Simulation summary

We ran HSE06+D3 on C$_{9}$H$_{8}$ClNO$_{3}$ (space group No. 2) (at a pressure of 6 GPa) and found that its longest distance from N to its first shell of neighbours is 1.370 Å and its change in volume is -21.59 %.